Calculations on C6N4 (P21/c) with HSE06+D3(BJ) yield a calculated band-gap energy of 2.99 eV.